DFT results

With MVS, we obtain for HgMn<sub>3</sub>Se<sub>3</sub>Te [P3m1] (FM) a largest spin moment on one atom of 4.517 μB. Calculations on Bi8Te3 [R-3m] with PET-OMAD-S (machine-learned potential) yield a volume of 34 Å³ per atom. With HSE06, we obtain for Zn3PrBi2 [P-3m1] (+2.4% biaxial strain in the (0001) plane) a magnetic moment of 0.3 μB per atom. Calculations on BaCaInO<sub>6</sub>Ru [F-43m] with PBEsol (remark: not the ground state) yield a computed band gap of 0.3 eV. With rVV10, we obtain for Hf4ZrS5Se5 [P3m1] a computed smallest direct gap of 0.875 eV. Calculations on Cu<sub>2</sub>GaMn [Fm-3m] (tetrahedral spin order) with PBEsol (remark: doubtful) yield a magnetic moment of 0.0 μB per atom. With LDA, we obtain for PbSSrTe [R3m] a formation energy of -1.3 eV per atom. Calculations on Sn4FeAl2O (tin iron aluminum oxide) [P-3m1] with SevenNet-l3i5 (machine-learned potential) (remark: without LO-TO splitting) yield a highest zone-center phonon of 252 cm⁻¹. With HSE06, we obtain for Br<sub>5</sub>Cs<sub>2</sub>OTa [I4mm] (cell parameters taken from Cs<sub>2</sub>TaOCl<sub>5</sub>) a mean distance to the nearest neighbour of 2.630 Å and a mean distance from the Br site to its first shell of neighbours of 2.600 Å. With BEEF-vdW, we obtain for beta-MoSi<sub>2</sub> (remark: doubtful: the gap is so narrow that the bands may be crossed or inverted) a computed smallest direct gap of 0.538 eV. Calculations on CaO<sub>6</sub>Y<sub>2</sub>Zr [R3] (applied [0001]–[11-20] shear of +6.75%) with HSE06 yield a computed smallest direct gap of 6.332 eV, an energy relative to the unstrained cell of 13.34 meV/atom and a shear stress of 4.472 GPa. Calculations on BaScGeF [P4/nmm] (on the lattice of BaScSiF) with SevenNet-0 (machine-learned potential) yield a bulk modulus of 59 GPa. With HSE06, we obtain for BiCa<sub>2</sub>NbO<sub>6</sub> [R3] a computed smallest direct gap of 4.073 eV and a median energy of the optical transitions of 7.746 eV. With PBEsol, we obtain for Cs3NbO8 [I-42m] a lowest optical phonon at the zone centre (negative if imaginary) of 34.56 cm⁻¹, a mean electronic relative permittivity of 3.038, a long-wavelength refractive index (mean over directions) of 1.743 and a birefringence (extraordinary less ordinary index) of -0.005. Calculations on ordered Zr<sub>0.5</sub>Ti<sub>1.5</sub>BiP [P3m1] with r²SCAN yield a density of states within about 0.2 eV of the Fermi level of 0.362 states/eV per atom. With HSE06, we obtain for HfFe4Al8 [I4/mmm] (at 2.5 GPa) a density of states within about 0.4 eV of the Fermi level of 0.306 states/eV per atom, a spin polarisation near the Fermi level of -13.26 % and a largest spin moment on one atom of 2.357 μB. Calculations on C<sub>2</sub>TaTi<sub>3</sub>Tl<sub>2</sub> [P3m1] with PET-MAD-S 1.6 (machine-learned potential) yield a shear modulus (Hill average) of 73.05 GPa, a Young's modulus (Hill average) of 182.9 GPa, an elastic constant C11 of 226.2 GPa, an elastic constant C12 of 62.58 GPa, an elastic constant C13 of 73.27 GPa and an elastic constant C33 of 236.9 GPa. Calculations on CoNi<sub>4</sub> [I4/mmm] with LDA yield a magnetic moment of 0.8 μB per atom. Calculations on ordered Zn<sub>4</sub>Al<sub>0.5</sub>Ga<sub>0.5</sub> [C2/m] (biaxial ε<sub>∥</sub> = -0.5%, (001) plane) with r2SCAN+D4 yield a volume of 15 Å³ per atom. With optPBE-vdW, we obtain for BaIrNa<sub>2</sub>O<sub>4</sub> [I-4m2] a magnetic moment of 0.0 μB per atom. With PBEsol, we obtain for Ti8NiCd3 [P4/mmm] a bulk modulus of 110 GPa. Calculations on Ge<sub>2</sub>Si [I4/mmm] (initial space group I4/mmm) with AM05 yield a formation energy of 0.3 eV per atom. With PBEsol, we obtain for Ta3V4 [I4/mmm] an elastic constant C33 of 288.6 GPa, an elastic constant C44 of 39.46 GPa, a Poisson's ratio (Hill average) of 0.389, a longitudinal speed of sound in a polycrystal of 4.735 km/s, a transverse speed of sound in a polycrystal of 2.022 km/s and an elastic Debye temperature of 275.8 K. With SevenNet-l3i5 (machine-learned potential), we obtain for GaSr<sub>6</sub>Zn [Cmmm] (remark: without LO-TO splitting) a highest zone-center phonon of 113 cm⁻¹.